First-principles data

[r2SCAN+rVV10] ZrS3 (001) [P21/m] grown on Y2O3 (110) [Ia-3]: interface separation energy = 0.47 J m-2, shortest nearest-neighbour distance across the interface = 3.00 Å, interfacial dipole = 0.07 eV
[r2SCAN+rVV10] AlInN2 (010) [Pmc21] [wurtzite (10-10)] grown on SrMoO4 (101) [I41/a]: interface separation energy = 0.90 J m-2, shortest nearest-neighbour distance across the interface = 2.21 Å, interfacial dipole = 1.36 eV
[r2SCAN+rVV10] C2/c Ta2O5(100) on C2/m MgV2O6(001): interface separation energy = 0.89 J m-2, shortest nearest-neighbour distance across the interface = 1.84 Å, interfacial dipole = 0.71 eV
[r2SCAN+rVV10] SiC (110) [F-43m] grown on BaAgSb (11-20) [P63/mmc]: interface separation energy = 1.34 J m-2, shortest nearest-neighbour distance across the interface = 2.19 Å, interfacial dipole = 1.95 eV
[r2SCAN+rVV10] MgAu (110) [Pm-3m] grown on NbAs2 (20-1) [C2/m]: interface separation energy = 1.81 J m-2, shortest nearest-neighbour distance across the interface = 2.57 Å, ΔΦ (film relative to the substrate) = -0.94 eV
[r2SCAN+rVV10] R-3m B6O(01-12) on I41/amd TiO2(112): interface separation energy = 2.37 J m-2, shortest nearest-neighbour distance across the interface = 1.41 Å, interfacial dipole = 0.76 eV
[r2SCAN+rVV10] Ta2N (0001) [P-31m] grown on InSe (0001) [R3m] (remark: this method failed a lab check: work of separation): interface separation energy = 2.14 J m-2
[r2SCAN+rVV10] Sr2B2O5 (100) [P21/c] grown on B6As (01-12) [R-3m]: interface separation energy = 1.58 J m-2, shortest nearest-neighbour distance across the interface = 1.49 Å, interfacial dipole = -4.30 eV
[r2SCAN+rVV10] RbMnF3 (100) [Pm-3m] grown on CdS (100) [F-43m]: interface separation energy = 0.70 J m-2, shortest nearest-neighbour distance across the interface = 2.27 Å, interfacial dipole = 0.45 eV
[r2SCAN+rVV10] P-3m1 PtTe2(0001) on I4/mmm WSi2(110): interface separation energy = 1.26 J m-2, shortest nearest-neighbour distance across the interface = 2.66 Å, ΔΦ (film relative to the substrate) = 0.15 eV
[r2SCAN+rVV10] interface between Ni (001) and OsO2 (101) (rutile structure): work of interfacial separation per unit area = 2.92 J m-2, work of adhesion (capped at twice the metal surface energy) = 2.92 J m-2, contact angle = 90 degrees, interlayer distance at the interface = 1.47 Å
[r2SCAN+rVV10] Fm-3m InTe(100) on Pnma CuSbS2(001) (remark: this method failed a lab check: work of separation): interface separation energy = 0.39 J m-2
[r2SCAN+rVV10] R-3m Ba3As2O8(0001) on Pm-3m SrZrO3(100): interface separation energy = 0.88 J m-2, shortest nearest-neighbour distance across the interface = 2.23 Å, interfacial dipole = -1.86 eV
[r2SCAN+rVV10] W2C (101) [Pbcn] grown on Pd3Te2 (010) [Cmcm]: interface separation energy = 2.91 J m-2, shortest nearest-neighbour distance across the interface = 2.15 Å, ΔΦ (film relative to the substrate) = -0.44 eV
[r2SCAN+rVV10] R-3m SrZrN2(10-14) on Fd-3m Ge(110): interface separation energy = 1.14 J m-2, shortest nearest-neighbour distance across the interface = 1.97 Å, interfacial dipole = -2.51 eV
[r2SCAN+rVV10] I4/mmm Sr3Ti2O7(001) on I-42d CuBSe2(101): interface separation energy = 0.63 J m-2, shortest nearest-neighbour distance across the interface = 1.89 Å, interfacial dipole = -1.49 eV
[r2SCAN+rVV10] Si (100) [Fd-3m] grown on Ba2In2O5 (100) [Ima2]: interface separation energy = 2.60 J m-2, shortest nearest-neighbour distance across the interface = 1.64 Å, interfacial dipole = 0.95 eV
[r2SCAN+rVV10] Ni2Si (001) [Pnma] grown on BaZnF4 (010) [Cmc21] (remark: this method failed a lab check: work of separation): interface separation energy = 0.56 J m-2
[r2SCAN+rVV10] BP (110) [F-43m] grown on KNiF3 (110) [Pm-3m]: interface separation energy = 1.37 J m-2, shortest nearest-neighbour distance across the interface = 1.49 Å, interfacial dipole = 1.00 eV
[r2SCAN+rVV10] R-3c RhF3(01-12) on P21 HfZrO4(001) [ferroelectric hafnia (100)]: interface separation energy = 2.31 J m-2, shortest nearest-neighbour distance across the interface = 2.00 Å, interfacial dipole = 0.73 eV
[r2SCAN+rVV10] TiW (110) [Fd-3m] [bcc (110)] grown on Pt3Si (10-1) [C2/m]: interface separation energy = 4.44 J m-2, shortest nearest-neighbour distance across the interface = 2.51 Å, ΔΦ (film relative to the substrate) = -0.63 eV
[r2SCAN+rVV10] YZn (110) [Pm-3m] grown on Sr2NBr (10-14) [R-3m] (remark: this method failed a lab check: work of separation): interface separation energy = 0.88 J m-2
[r2SCAN+rVV10] Nb (111) [Im-3m] grown on La2O2Se (0001) [P-3m1] (remark: this method failed a lab check: work of separation): interface separation energy = 1.81 J m-2
[r2SCAN+rVV10] NbGa3 (001) [I4/mmm] grown on Bi2Te3 (0001) [R-3m] (remark: this method failed a lab check: work of separation): interface separation energy = 0.92 J m-2